Computed values

## α-cristobalite SiO2(101) with 4.9 single silanols per nm², band of the Si-O stretch of O bonded to Hf and Si (mixed with the O-C stretch of CH3 bonded to O; one mode per cell) at the reacting site after the step O-H* + Hf(OMe)4 → O-Hf(OMe)3* + MeOH, 1.6 nm² cell
rev-vdW-DF2 results
remark: not checked against measurements; the product may have lower forms
IR band intensity per simulation cell (electric field along the surface normal): 530 km/mol

## H/Si(001)-(2×1) (fully covered apart from the reacting sites), band of the rock of SiH3 bonded to Ge (2 modes per cell) at the reacting site after the step SiH3Cl(g) → SiH3* + Cl* (at the two atoms of one dimer (bare Ge and bare Ge)), 2.4 nm² surface cell
r2SCAN+rVV10 results
remark: not checked against measurements; the product may have lower forms
IR band intensity per simulation cell (electric field along the surface normal): 1.0 km/mol

## β-Si3N4(0001) with 6.0 NH2 and 6.0 NH per nm², band of the wag of NH2 bonded to Hf (mixed with the torsion of NH2 bonded to Hf; the higher in wavenumber of 2 such; one mode per cell) at the reacting site after the step N-Hf(NH2)(NMe2)2* + NH3 → N-Hf(NH2)2(NMe2)* + HNMe2 (earlier: Hf(NMe2)4 binds at N-H and loses NMe2 as HNMe2, then NH3 replaces the grafted group's NMe2 with NH2, releasing HNMe2), 1.5 nm² cell
rev-vdW-DF2 results
remark: not checked against measurements; the product may have lower forms
IR band intensity per simulation cell (electric field along the surface normal): 13 km/mol

## a-InGaZnO4 terminated by OH at an areal density of 6.9 nm⁻², band of the bend of OH bonded to Ga and In (the higher in wavenumber of 2 such; one mode per cell) at the reacting site after the step O-H* + HfCl4 → O-HfCl3* + HCl, 1.2 nm² surface cell
r2SCAN+rVV10 results
remark: not checked against measurements; one small patch, and a learned potential made the glass; the product may have lower forms
IR band intensity per simulation cell (electric field along the surface normal): 6.7 km/mol

## pristine Ir(111), band of the bend of IrH bonded to 9 Ir and Si (one mode per cell) at the reacting site after the step SiH2Cl* → SiH2* + Cl* (earlier: SiH2Cl2 dissociates at its bond to Cl), 1.0 nm² surface cell
r2SCAN+rVV10 results
remark: not checked against measurements; one H had left the Si atom beforehand, which the equation doesn't show; the product may have lower forms
IR band intensity per simulation cell (electric field along the surface normal): 0.0 km/mol

## Ru(0001), with a quarter layer of O in hcp hollows (2×2), band of the Ru-O stretch of O bonded to Ru and W (one mode per cell) at the reacting site after the step WF6 → WF5* + F*, 1.0 nm² cell
DFT (PBEsol) results
remark: not checked against measurements; the product may have lower forms
IR band intensity per simulation cell (electric field along the surface normal): 2.3 km/mol

## SH/H-terminated Ge(100)-(2×1) (one of each per dimer, all SH on the same side of the dimer row), band of the Hf-Cl stretch of Cl bonded to Hf (the higher in wavenumber of 2 such; one mode per cell) at the reacting site after the step S-H* + HfCl4 → S-HfCl3* + HCl, 1.3 nm² surface cell
rev-vdW-DF2 results
remark: not checked against measurements; the product may have lower forms
IR band intensity per simulation cell (electric field along the surface normal): 39 km/mol

## pristine Mo(110), band of the C-H stretch of CH bonded to two C and two Mo (the lower in wavenumber of 2 such; one mode per cell) at the reacting site after the step C5H5* → C5H4* + H* (earlier: Cp is adsorbed alone), 1.1 nm² surface cell
r2SCAN+rVV10 results
remark: not checked against measurements; the product may have lower forms
IR band intensity per simulation cell (electric field along the surface normal): 0.1 km/mol

## clean monoclinic HfO2(-111) surface, band of the Hf-F stretch of F bonded to Hf and Mo (mixed with the symmetric Mo-F stretch of F bonded to Hf and Mo; the highest in wavenumber of 3 such; one mode per cell) at the reacting site after the step MoF6 → MoF5* + F*, 1.3 nm² surface cell
r2SCAN+rVV10 results
remark: not checked against measurements; other bonds also changed, which the equation doesn't show; the product may have lower forms
IR band intensity per simulation cell (electric field along the surface normal): 150 km/mol